DFT results

Formula, Symmetry, System, Method, Remark, Result
O4 Sn1 Sr2, P42/ncm, "point defect P(Sn), 1 of 4 replaced", DFT (r2SCAN), doubtful: two programs disagree under PBEsol, substitution energy 1.59 eV
Ag2 Ca3, P4/mbm, "(100)-oriented surface, 8.0 Å thick layer", r2SCAN+SOC, -, surface energy 0.70 J/m2